Formula, Space group, Functional, Remark, Magnetic moment [μB/atom]
SiTe, "Cmcm, #63", r²SCAN+rVV10, -, 0.0
TlNiDy4, "F-43m, #216", r2SCAN meta-GGA, 4f moments left out, 0.0
NiGeO2, "P21, #4", r²SCAN+U, -, 0.0
Ca3Si4, "P63/m, #176", r2SCAN meta-GGA, -, 0.0
CdBeO2, I-42d, r2SCAN meta-GGA, -, 0.0
Be2MgSe3, "Fdd2, #43", r2SCAN meta-GGA, -, 0.0
KNaZn3O4, Cm, r2SCAN meta-GGA, -, 0.0
Pd3Te4, C2/m, optB86b-vdW, -, 0.0